Simulation summary

Compound & System & Theory & Remark & Initial-state O 1s core-level binding energy shift relative to the O average in the defect-free film [eV] & Initial-state contribution to the O 1s binding energy shift, referenced to the same atom with no defect present [eV] \\
\hline
a-InGaZnO$_{4}$ model prepared by cooling at 270 K/ps & O atom (bonded to 2 Ga and 2 Zn; 3.96 Å from the defect) at an O vacancy holding one H (charge -1; as H on metal; the missing O was bonded to 2 In, 1 Ga and 1 Zn; nearest metals In at 1.9 Å, Ga at 1.9 Å, Zn at 2.0 Å, In at 2.7 Å and Ga at 3.6 Å) & r²SCAN & not checked against measurements; a learned potential made the glass; it may ionize in a larger cell; metals trap two of the electrons, and in HSE06 such forms are almost never as stable as charge +1; without the cell's charged background, about 0.2 eV higher per unit of positive charge; with the core hole its sign may differ & 0.42 & -0.09 \\